Formula & Space group & System & Method & Remark & Result \\
\hline
Zr2Pt2GaSb & I-42d & - & r²SCAN & - & calculated E_g^dir 1.207 eV \\
Ta2Nb2Co4SiGe3 & I-42m & - & PBEsol & doubtful & harmonic mean of the directional hole effective masses 1.155 m_e \\
Nd2Ru2GeSi & P4mm & at 4 GPa & CHGNet 0.3.0 (machine-learned potential) & without LO-TO splitting & ω_max(Γ) 241 cm-1 \\
InAl2As2Sb & P3m1 & - & PBEsol+D3 & - & minimum optical phonon frequency ω_min at the Γ point (imaginary modes negative) 39.40 cm-1 \\
LiIrS2 & R-3m & - & PBEsol & - & calculated E_g^dir 1.071 eV \\
LaNiGe2Si & I4mm & - & PBEsol & - & C33 177.8 GPa; C44 68.72 GPa; Drude plasma energy ħω_p averaged over directions 4.604 eV; unscreened plasma energy in the basal plane 5.309 eV; ħω_p,c 2.688 eV; orientation-averaged ρλ product 19.05 10⁻¹⁶ Ω m² \\
Ag2ZnGeSe3S & Cm & - & TASK & - & CBM effective mass 0.16 m_e \\
CaCuAl6 & P4/mmm & - & PBEsol & - & volume 18.6 Å3/atom \\